Task: estimate the r2SCAN-L result for CuAg3Sb4 (Cm) (remark: doubtful: it includes the strain energy of another functional's geometry).
Answer: E_mix (ref. AgSb and CuSb, both Cmcm) 12.97 meV per atom